Simulation summary

HSE06 with spin–orbit coupling gives holes in HgGa4P4Se in R3m a Seebeck coefficient at 300 K (doping 1e+18 per cm³) of 435 μV/K, a Seebeck coefficient at 300 K (doping 1e+19 per cm³) of 240 μV/K, a Seebeck coefficient at 300 K (doping 1e+20 per cm³) of 75 μV/K and a Seebeck coefficient at 300 K (doping 1e+21 per cm³) of 33 μV/K.
r²SCAN predicts that rhombohedral Al₆C₃N₂ in R-3m (remark: may be too low, without LO-TO splitting) has a highest phonon frequency of 906 cm-1.
r²SCAN gives rhombohedral ZnIn₂TiO₆ in R3 a powder d of 5.07 pm/V, a largest d with pump and harmonic polarised alike of 7.28 pm/V and a Miller ratio of 0.090 pm/V.
r²SCAN predicts that tetragonal BaMg₂GaSi in I4mm has a plasma energy (a) of 4.0 eV and a plasma energy (c) of 2.8 eV.
r²SCAN gives orthorhombic CuRhSnSe₄ in Imma a rms displacement at 298 K (Sn, a) of 0.086 Å, a rms displacement at 298 K (Sn, b) of 0.097 Å, a rms displacement at 298 K (Sn, c) of 0.085 Å, a rms displacement at 298 K (Se, a) of 0.084 Å, a rms displacement at 298 K (Se, b) of 0.080 Å and a rms displacement at 298 K (Se, c) of 0.080 Å.
r²SCAN predicts that calciotantite (CaTa₄O₁₁) has a highest mode slope of 4.8 cm-1/GPa, a highest mode Gruneisen parameter of 0.99, a least Gruneisen parameter of modes from 50 cm-1 of -1.12 and a bulk modulus of 188 GPa.
r²SCAN predicts that Ag2Al5 in R-3m has a plasma energy (a) of 8.2 eV and a plasma energy (c) of 7.6 eV.
r²SCAN+U and PBEsol+U gives trigonal CaFeTeO₆ in P312 a largest shear thickness coupling k2 of 3.1 %, a largest clamped film e31f of 0.74 C/m² and a largest harvesting figure of 3.7 GPa.
r²SCAN predicts that orthorhombic Na₂BaAl₄Si₄O₁₆ in Iba2 (at 300 K) has a lattice thermal conductivity within one 100 nm grain (a) of 2.0 W/(m K), a lattice thermal conductivity within one 100 nm grain (b) of 2.3 W/(m K) and a lattice thermal conductivity within one 100 nm grain (c) of 2.5 W/(m K).
r²SCAN gives monoclinic Sr₂YBiO₆ in P2₁/c an electronic permittivity of 4.16, an ionic permittivity of 14.1, a refractive index of 2.04, a birefringence of 0.013, a reflectance below the gap of 0.117 and an electronic polarisability of 18.2 Å³ per formula unit.
HSE06 with spin–orbit coupling predicts that rhombohedral AgBiIn₄S₈ in R3m has a undoped Seebeck coefficient (a, 600 K) of -403 μV/K, a undoped Seebeck coefficient (a, 900 K) of -280 μV/K, a undoped Seebeck coefficient (c, 600 K) of -335 μV/K and a undoped Seebeck coefficient (c, 900 K) of -236 μV/K.
r²SCAN with spin–orbit coupling gives hexagonal ZrSe₂ in P6₃mc (remark: The undoped crystal's own electrons and holes change the coefficient by 10 μV/K or more up to 10¹⁸ per cm³ at 600 K and up to 10¹⁹ at 900 K, and the second set's often at heavier doping and lower temperature too. Those values hang on the gap, and on giving electrons and holes the same relaxation time. r2SCAN usually makes a gap too narrow. HSE06 gives these bands a gap of 0.92 eV) a undoped conductivity over relaxation time (a, 600 K) of 0.058 ×10¹⁸ per Ω m s, a undoped conductivity over relaxation time (a, 900 K) of 0.72 ×10¹⁸ per Ω m s, a undoped conductivity over relaxation time (c, 600 K) of 0.020 ×10¹⁸ per Ω m s and a undoped conductivity over relaxation time (c, 900 K) of 0.25 ×10¹⁸ per Ω m s.
r²SCAN with spin–orbit coupling gives rhombohedral GeSbTe₃ in R-3 (remark: The undoped crystal's own electrons and holes change the coefficient by 10 μV/K or more up to 10¹⁸ per cm³ at 300 K, up to 10¹⁹ at 600 K and up to 10²⁰ at 900 K, and the second set's often at heavier doping and lower temperature too. Those values, of which some even have their sign reversed, hang on the gap, and on giving electrons and holes the same relaxation time. r2SCAN usually makes a gap too narrow. HSE06 gives these bands a gap of 0.34 eV) a undoped carriers of each sign (300 K) of 5e+16 per cm³, a undoped carriers of each sign (600 K) of 1.6e+18 per cm³ and a undoped carriers of each sign (900 K) of 9.3e+18 per cm³.
r²SCAN+U gives triclinic Fe₂InSnO₆ in P1 (at 600 K) a lattice thermal conductivity of 4.1 W/(m K), an isotopically pure lattice thermal conductivity of 4.1 W/(m K), a lattice thermal conductivity in 100 nm grains of 3.1 W/(m K), a lattice thermal diffusivity of 1.2 mm²/s, an isochoric heat capacity of 3.37 MJ/(m³ K) and a heat capacity weighted anharmonic linewidth percent of frequency of 4.6.
HSE06 with spin–orbit coupling predicts that holes in Sr2ZnBiP in P21/m has a Seebeck coefficient at 900 K (doping 1e+18 per cm³) of 310 μV/K, a Seebeck coefficient at 900 K (doping 1e+19 per cm³) of 280 μV/K and a Seebeck coefficient at 900 K (doping 1e+20 per cm³) of 127 μV/K.
r²SCAN with spin–orbit coupling gives FeB-type HfSi in Pnma (remark: The undoped crystal's own electrons and holes change the coefficient by 10 μV/K or more up to 10²¹ per cm³ at 300 K, up to 10²¹ at 600 K and up to 10²¹ at 900 K, and the second set's often at heavier doping and lower temperature too. Those values, of which some even have their sign reversed, hang on the overlap, and on giving electrons and holes the same relaxation time. HSE06 gives these bands no gap) a undoped Seebeck coefficient (a, 300 K) of -17 μV/K, a undoped Seebeck coefficient (a, 600 K) of -21 μV/K, a undoped Seebeck coefficient (a, 900 K) of -19 μV/K, a undoped Seebeck coefficient (b, 300 K) of -17 μV/K, a undoped Seebeck coefficient (b, 600 K) of -23 μV/K and a undoped Seebeck coefficient (b, 900 K) of -24 μV/K.
r²SCAN predicts that orthorhombic Mg₂WO₅ in Cmcm (remark: without LO-TO splitting) has a highest zone-center phonon frequency of 889 cm-1.
r²SCAN with spin–orbit coupling predicts that n-type conduction in orthorhombic MgSe₂O₅ in Pbcn has a Seebeck coefficient at 900 K (doping 1e+18 per cm³) of -672 μV/K, a Seebeck coefficient at 900 K (doping 1e+19 per cm³) of -474 μV/K, a Seebeck coefficient at 900 K (doping 1e+20 per cm³) of -278 μV/K and a Seebeck coefficient at 900 K (doping 1e+21 per cm³) of -109 μV/K.
r²SCAN with spin–orbit coupling predicts that orthorhombic CuPSe in Pnma (remark: The undoped crystal's own electrons and holes change the coefficient by 10 μV/K or more up to 10²¹ per cm³ at 300 K, up to 10²¹ at 600 K and up to 10²¹ at 900 K, and the second set's often at heavier doping and lower temperature too. Those values, of which some even have their sign reversed, hang on the overlap, and on giving electrons and holes the same relaxation time. r2SCAN can close a real gap) has a undoped conductivity over relaxation time (300 K) of 45 ×10¹⁸ per Ω m s, a undoped conductivity over relaxation time (600 K) of 51 ×10¹⁸ per Ω m s and a undoped conductivity over relaxation time (900 K) of 59 ×10¹⁸ per Ω m s.
r²SCAN gives double perovskite Ba₂YSbO₆ a highest phonon frequency of 760 cm-1, a mean phonon frequency of 296 cm-1, a Debye temperature of the mean phonon frequency of 567 K, a widest phonon gap of 108 cm-1, a zero point energy of 55.0 meV/atom and an isochoric specific heat at 298 K of 0.351 J/(g K).
r²SCAN predicts that ErCu3O2(SeO3)2Cl in Pmmn (at 300 K) has a lattice thermal conductivity within one 100 nm grain (a) of 1.4 W/(m K), a lattice thermal conductivity within one 100 nm grain (b) of 1.5 W/(m K) and a lattice thermal conductivity within one 100 nm grain (c) of 0.95 W/(m K).
HSE06 with spin–orbit coupling predicts that n-type conduction in tetragonal MgBeSn₂As₄ in I-4 has a Seebeck coefficient at 300 K (doping 1e+18 per cm³) of -377 μV/K, a Seebeck coefficient at 300 K (doping 1e+19 per cm³) of -192 μV/K, a Seebeck coefficient at 300 K (doping 1e+20 per cm³) of -65 μV/K and a Seebeck coefficient at 300 K (doping 1e+21 per cm³) of -38 μV/K.
HSE06 with spin–orbit coupling predicts that positive charge carriers (holes) in orthorhombic K₂CuP in Cmcm has a highest power factor over relaxation time (300 K) of 8.6 ×10¹⁰ W/(m K² s), a highest power factor over relaxation time (600 K) of 18 ×10¹⁰ W/(m K² s) and a highest power factor over relaxation time (900 K) of 25 ×10¹⁰ W/(m K² s).
r²SCAN+rVV10 predicts that monoclinic TeSe₂ in P2₁ has a mean on site force constant (Te) of 87 N/m and a mean on site force constant (Se) of 94 N/m.
HSE06 with spin–orbit coupling predicts that trigonal Ge₂As₂Se₅ in P-3m1 has a undoped Seebeck coefficient with scattering by density of states (600 K) of -106 μV/K and a undoped Seebeck coefficient with scattering by density of states (900 K) of -117 μV/K.
r²SCAN+rVV10 predicts that IrSbS4 in C2/m has a rms displacement at 298 K (Ir, a) of 0.083 Å, a rms displacement at 298 K (Ir, b) of 0.056 Å, a rms displacement at 298 K (Ir, c) of 0.058 Å, a rms displacement at 298 K (Sb, a) of 0.096 Å, a rms displacement at 298 K (Sb, b) of 0.066 Å and a rms displacement at 298 K (Sb, c) of 0.066 Å.
HSE06 with spin–orbit coupling predicts that positive charge carriers (holes) in tetragonal In₂Te₂Se in I4₁md has a highest power factor over relaxation time (with a coefficient of at least 100 microvolt per K, 300 K) of 5.9 ×10¹⁰ W/(m K² s).
r²SCAN predicts that rock-salt MgSe in Fm-3m has a band gap's slope at 300 K of -0.46 meV/K, a band gap's zero point shift of -149 meV, a band gap's shift at 300 K of -231 meV, a band gap's change from 0 to 300 K of -82 meV and a mean electronic permittivity of 5.80. When it is measured, the electronic permittivity is 5.95 (rock-salt).
r²SCAN predicts that γ-MoC in P-6m2 has a phonon-limited resistivity at 300 K of 8.4 μΩ cm. When MoC (phase not stated) is measured, the resistivity is 49 μΩ cm (293 K).
r²SCAN gives alunite (KAl₃(SO₄)₂(OH)₆) a rms displacement along one axis at 298 K (K) of 0.104 Å, a rms displacement along one axis at 298 K (Al) of 0.070 Å, a rms displacement along one axis at 298 K (H) of 0.146 Å, a rms displacement along one axis at 298 K (S) of 0.069 Å and a rms displacement along one axis at 298 K (O) of 0.087 Å.
r²SCAN with spin–orbit coupling predicts that n-type conduction in rhombohedral LaAg₃S₃ in R-3 has a Seebeck coefficient at 300 K (doping 1e+18 per cm³) of -334 μV/K, a Seebeck coefficient at 300 K (doping 1e+19 per cm³) of -152 μV/K and a Seebeck coefficient at 300 K (doping 1e+20 per cm³) of -44 μV/K.
r²SCAN and r²SCAN+rVV10 predicts that triclinic ZnAl₂Te₂Se₂ in P1 has a largest Pockels coefficient of 3.67 pm/V, a largest n3r of 61.3 pm/V and a largest n3r over the permittivity along the field of 6.65 pm/V.